DFT results

We ran TASK on a Ge substitutional on N (site 1 of 2) in AgC₄N₃ in Ima2, No. 46 (1 in 12) and found that its total spin magnetic moment of the cell is 1 μB and its largest local magnetic moment (spin contribution) is 0.237 μB.